DFT results

Crystal, Symmetry, Method, Result
LiCu3Bi8Te2, R3m, r2SCAN+rVV10, atomic volume 29.1 Å3/atom
VW2B3, Cmcm, r2SCAN+D4, bulk modulus B0 345 GPa